monoclinic Ag$_{2}$As$_{2}$Se$_{5}$ [C2/m]; r2SCAN+rVV10; interband contribution to ε$_{2}$ at 3 eV: 5.7; interband contribution to ε$_{2}$ at 5 eV: 7.2
orthorhombic Y$_{3}$Ni$_{2}$Al$_{9}$ [Immm]; DFT (r2SCAN); interband contribution to ε$_{2}$ at 0.5 eV: 34; interband contribution to ε$_{2}$ at 0.75 eV: 30; interband contribution to ε$_{2}$ at 1 eV: 29; interband contribution to ε$_{2}$ at 1.25 eV: 27; interband contribution to ε$_{2}$ at 1.5 eV: 30; interband contribution to ε$_{2}$ at 2 eV: 23